| compound | case | method | remark | core-level C 1s binding energy (from the vacuum level of the adsorbate-free surface, calibrated to one measured line) [eV] |
|---|---|---|---|---|
| α-cristobalite SiO2(101) with 2.4 OSiMe3 and 2.4 OH per nm² | C atom (in a molecule with no bond to the surface; bonded to 3 H and O) of intact adsorbed Hf(MeCp)2Me(OMe), coverage 0.61 per nm² | HSE06 ΔSCF on r2SCAN+rVV10 geometries | its lab check passed, but had no case like this; one of several forms of this termination | 290.37 |
| amorphous HfO2 with 6.7 OH per nm² | C atom (in C4H13HfN2O; bonded to 3 H and N; one of 4 alike) of the adsorbed product of the step O-Hf(NMe2)3* + H2O → O-Hf(NMe2)2(OH)* + HNMe2 (earlier: Hf(NMe2)4 binds at O-H and loses NMe2 as HNMe2), coverage 0.84 per nm² | r2SCAN ΔSCF on r2SCAN+rVV10 geometries | its lab check passed, but had no case like this; one small patch, and a learned potential made the glass; the product may have lower forms | 290.00 |